Sb₂Te₃ (Pnma, orthorhombic); PBE+D3(BJ) (remark: doubtful); calculated energy band gap 0.34 eV [experiment: Sb2Te3 (phase not stated): band gap 0.3 eV (approximate value, p-type)]
spinel MgGa₂O₄ (Fd3̄m, cubic); HSE06 hybrid DFT; calculated energy band gap 5.06 eV